{"formula": "layered Ruddlesden-Popper perovskite Sr2HfO4", "case": "(001) layer, +2% equibiaxial strain, P42/ncm monodomain, Ruddlesden-Popper aristotype axes a ≤ b, constant-strain conditions at 0 K", "xc": "r2SCAN+rVV10 with PBEsol's Born charges and ε∞", "remark": "not checked against measurements", "mean static relative permittivity": 20.7, "static dielectric constant perpendicular to the film": 12.8, "static κ along the a axis": 24.7, "zero-frequency dielectric constant for E ∥ b": 24.7, "static dielectric tensor component εcc": 12.8}
{"formula": "ZrO2 (polar orthorhombic, No. 29) doped with La and Ta on 6.25% and 6.25% of the cation sites respectively", "case": "no applied stress, one SQS realization with cell contents Zr28La2Ta2O64", "xc": "DFT-LDA", "one third of the trace of the static dielectric tensor at fixed strain": 26.3, "static dielectric constant along the long a axis at fixed strain": 22.5, "static dielectric tensor component ε22 at constant strain": 28.7, "κ along the polar axis c (static, fixed strain)": 27.6}
{"formula": "monoclinic (P21/c) HfO2 with Nd on 6.25% of the cation sites and compensating vacancies on 1.56% of the O sites", "case": "stress-free, one quasi-random Hf30Nd2O63 cell", "xc": "DFT (PBEsol)", "one third of the trace of the static dielectric tensor at fixed strain": 18.6, "smallest eigenvalue of the static εr tensor at zero strain change": 15.4, "intermediate principal value of the clamped static dielectric tensor": 19.4, "maximum principal value of the clamped static dielectric tensor (constant strain)": 21.0}
{"formula": "ZrO2:Nb,N (P21/c monoclinic) with 6.25% cation-site Nb and 3.12% anion-site N", "case": "no applied stress, one SQS realization with cell contents Zr30Nb2O62N2", "xc": "r2SCAN meta-GGA", "one third of the trace of the static dielectric tensor at fixed strain": 21.1, "smallest eigenvalue of the static εr tensor at zero strain change": 16.8, "intermediate principal value of the clamped static dielectric tensor": 22.7, "maximum principal value of the clamped static dielectric tensor (constant strain)": 23.8}
{"formula": "vacancy-compensated P21/c HfO2 with 6.25 cation% Y and 1.56% of the O sites empty (dopants filling adjacent cation layers in sequence, layer normal along c of the polar phase)", "case": "no applied stress or strain, modeled with a Hf30Y2O63 cell", "xc": "r2SCAN+rVV10", "one third of the trace of the static dielectric tensor at fixed strain": 17.0, "smallest eigenvalue of the static εr tensor at zero strain change": 14.3, "intermediate principal value of the clamped static dielectric tensor": 17.6, "maximum principal value of the clamped static dielectric tensor (constant strain)": 19.2}
{"formula": "vacancy-compensated Eu-doped Pca2₁ HfO2, Eu on 12.5% of cation sites and vacancies on 3.12% of O sites", "case": "no applied stress, one SQS realization with cell contents Hf28Eu4O62", "xc": "r2SCAN+rVV10", "one third of the trace of the static dielectric tensor at fixed strain": 22.2, "static dielectric constant along the long a axis at fixed strain": 19.5, "static dielectric tensor component ε22 at constant strain": 22.5, "κ along the polar axis c (static, fixed strain)": 24.6}
{"formula": "HfO2:Al,Nb (3.12 and 3.12 cat%, respectively) in the monoclinic P21/c phase", "case": "no applied stress, one SQS realization with cell contents Hf30AlNbO64", "xc": "HSE06 hybrid DFT", "one third of the trace of the static dielectric tensor at fixed strain": 17.6, "smallest eigenvalue of the static εr tensor at zero strain change": 14.8, "intermediate principal value of the clamped static dielectric tensor": 18.2, "maximum principal value of the clamped static dielectric tensor (constant strain)": 19.9}
{"formula": "Ti-doped monoclinic ZrO2 (P21/c) with 6.25% of cation sites substituted", "case": "epitaxially strained to the (111) plane of the polar phase at -1% biaxial strain, in its own lowest-energy orientation, single Zr30Ti2O64 SQS", "xc": "DFT-LDA", "remark": "not checked against measurements; the monoclinic phase is strongly distorted", "one third of the trace of the static dielectric tensor at fixed strain": 24.6, "static out-of-plane κ at fixed strain, long axis ≈55° and twofold axis ≈55° from the film normal, normal within its acute angle": 22.7, "mean optical dielectric constant": 5.39, "smallest eigenvalue of the static εr tensor at zero strain change": 17.8, "intermediate principal value of the clamped static dielectric tensor": 24.0, "maximum principal value of the clamped static dielectric tensor (constant strain)": 31.9}
{"formula": "a (001) superlattice of anatase TiO2 and ZrO2", "case": "1 and 1 cation planes in turn, stress-free, space group C2, the ideal anatase cell's axes a ≤ b, single domain at 0 K and fixed strain", "xc": "r2SCAN+rVV10 with PBEsol's Born charges and ε∞", "remark": "this method missed its lab check; the cell is polar, so this may be a frozen ferroelectric's response", "mean static relative permittivity": 37.1, "cross-plane static dielectric constant κ": 25.8, "static κ along the a axis": 42.6, "zero-frequency dielectric constant for E ∥ b": 42.6, "static dielectric tensor component εcc": 26.1}
{"formula": "rutile TiO2", "case": "(001) film clamped to the lattice of IrO2, space group P42/mnm, the ideal rutile cell's axes a ≤ b, single domain at 0 K and fixed strain", "xc": "DFT (PBEsol)", "remark": "the same calculation in r2SCAN+rVV10 missed its lab check; undoped rutile TiO2 comes out much too soft", "mean static relative permittivity": 269, "static dielectric constant perpendicular to the film": 395, "static κ along the a axis": 205, "zero-frequency dielectric constant for E ∥ b": 205, "static dielectric tensor component εcc": 395}
{"formula": "tetragonal (P42/nmc) ZrO2 with N on 3.12% of the anion sites and F on 3.12% of the anion sites", "case": "stress-free, Zr32O60N2F2 cell", "xc": "DFT (PBEsol)", "remark": "the same calculation in r2SCAN+rVV10 missed its lab check", "one third of the trace of the static dielectric tensor at fixed strain": 59.9, "smallest eigenvalue of the static εr tensor at zero strain change": 20.7, "intermediate principal value of the clamped static dielectric tensor": 68.4, "maximum principal value of the clamped static dielectric tensor (constant strain)": 90.7}
{"formula": "Hf0.5Zr0.5O2:Mg (3.12 cat%) in the monoclinic P21/c phase with compensating V_O on 1.56% of sites", "case": "epitaxially strained to the (001) plane of the polar phase at -2% biaxial strain, in its own lowest-energy orientation, single Zr16Hf15MgO63 SQS", "xc": "r2SCAN meta-GGA", "remark": "not checked against measurements", "one third of the trace of the static dielectric tensor at fixed strain": 17.7, "zero-frequency out-of-plane permittivity, strain-clamped, with the long axis along the film normal and an in-plane twofold axis": 15.3, "mean optical dielectric constant": 4.67, "smallest eigenvalue of the static εr tensor at zero strain change": 14.9, "intermediate principal value of the clamped static dielectric tensor": 18.7, "maximum principal value of the clamped static dielectric tensor (constant strain)": 19.4}